Calculated properties

GFN1-xTB (tight binding) run on tetragonal ordered PbSe0.5Te0.5 (P4/mmm, tetragonal), P2/m configuration, 67% heteroatomic pairs finished: V/N = 28 A^3/atom
MACE-MPA-0 (machine-learned potential) run on hexagonal MgNb2 (P63/mmc, hexagonal) finished: V/N = 18 A^3/atom